With PBE+D3(BJ), we obtain for gallium nitride (GaN) (+3% biaxial strain in the (11-20) plane) an E_strain of 22.78 meV atom⁻¹ and an average in-plane normal stress (+ tensile, − compressive) of 10.62 GPa.